First-principles data

titanium disilicide (#63), rearranged defect that replaces one Ti with B
functional: PBEsol
remark: not checked against measurements
ΔEf relative to the most stable B site (Ti-rich limit set by E_f = 0 for a native defect): 4.09 eV
ΔEf relative to the most stable B site (Si-rich limit set by E_f = 0 for a native defect): 0.31 eV
relative formation energy of B (most stable site = 0) at chemical potentials midway between the two limits: 2.20 eV

zirconium disilicide (#63), B-for-Si substitution (B(Si)), Si site, Wyckoff 4c, nearest neighbor Si, dNN = 2.39 Å
functional: RPBE
remark: not checked against measurements
ΔEf relative to the most stable B site (Si-rich limit set by E_f = 0 for a native defect): 0.13 eV